Relaxed structures from a DFT study of the aqueous cleavage of the Si-C bond of SiF3-CH2NH2 (a cluster model of a low-k film, as made or after a plasma) by water; 3 further explicit waters

They can include metastable forms and fragments. Learned potentials proposed many of the starting structures.

The reactants' complex (1 C, 3 F, 12 H, 1 N, 4 O and 1 Si atoms, singlet), relaxed in B3LYP-D4 in a continuum of water:
22
pbc="F F F"
N 1.331 -2.042 0.633
C 0.06 -2.636 0.184
Si -0.669 -1.732 -1.245
F 0.412 -1.364 -2.359
F -1.792 -2.594 -1.982
F -1.375 -0.358 -0.851
O 0.9 1.954 -1.385
O 1.334 0.715 0.984
O -1.431 3.031 -0.415
O -1.182 1.555 1.901
H 1.619 -2.478 1.511
H 2.076 -2.24 -0.038
H -0.68 -2.575 1
H 0.137 -3.708 -0.084
H 1.141 1.479 -0.544
H 1.321 -0.28 0.887
H -2.162 2.74 -0.981
H -0.612 2.688 -0.853
H -1.153 2.166 2.652
H 0.475 0.953 1.401
H -1.355 2.125 1.111
H 1.606 2.602 -1.526

The products' complex (1 C, 3 F, 12 H, 1 N, 4 O and 1 Si atoms, singlet), relaxed in B3LYP-D4 in a continuum of water:
22
pbc="F F F"
N -0.242 -1.629 1.029
C -0.576 -1.347 2.445
Si 1.761 1.4 -0.306
F 0.269 1.41 0.487
F 2.266 2.661 0.617
F 3.282 1.394 -1.097
O -1.621 1.176 -2.31
O 0.978 1.741 -1.747
O 2.015 -0.155 0.264
O -2.386 -0.794 -0.585
H -1.021 -1.337 0.39
H -0.078 -2.63 0.878
H -1.483 -1.899 2.72
H 0.259 -1.658 3.084
H -2.129 1.988 -2.164
H -2.124 -0.083 -1.225
H 1.561 1.805 -2.517
H -0.685 1.417 -2.099
H -0.748 -0.27 2.557
H 2.842 -0.569 -0.024
H -2.762 -1.501 -1.131
H 0.623 -1.12 0.734

An intermediate (1 C, 3 F, 12 H, 1 N, 4 O and 1 Si atoms, singlet), relaxed in B3LYP-D4 in a continuum of water:
22
pbc="F F F"
N -2.084 -0.068 -0.17
C -1.502 1.127 -0.848
Si 0.288 0.976 -1.45
F 0.299 -0.735 -1.169
F 0.292 2.655 -1.788
F 0.553 0.667 -3.043
O 1.618 1.114 -0.443
O -0.875 -0.451 2.307
O 1.655 -2.713 0.148
O 1.806 -0.462 1.828
H -3.09 0.049 0
H -1.962 -0.918 -0.731
H -1.588 1.971 -0.149
H -2.137 1.366 -1.714
H 1.948 2.02 -0.348
H 1.803 0.157 1.061
H -1.627 -0.239 0.764
H -1.074 0.28 2.911
H 1.208 -2.07 -0.44
H 2.473 -2.95 -0.316
H 1.882 -1.341 1.397
H 0.113 -0.434 2.194

An intermediate (1 C, 3 F, 12 H, 1 N, 4 O and 1 Si atoms, singlet), relaxed in B3LYP-D4 in a continuum of water:
22
pbc="F F F"
N -0.127 -0.7 -2.377
C -1.274 -0.226 -1.534
Si -0.746 0.798 0.011
F -1.168 2.319 -0.628
F -2.279 0.681 0.737
F 0.863 1.044 -0.494
O 1.712 0.425 2.703
O -0.248 1.973 1.639
O -0.154 -0.537 1.004
O 1.285 -2.282 -0.471
H 0.447 0.085 -2.704
H -0.438 -1.219 -3.207
H -1.932 0.358 -2.193
H -1.826 -1.128 -1.233
H 1.122 -0.152 2.155
H 1.566 0.145 3.62
H -0.868 -0.982 1.483
H 0.825 -1.687 0.177
H 0.525 1.612 2.145
H -0.012 2.877 1.375
H 0.5 -1.329 -1.827
H 2.227 -2.075 -0.382
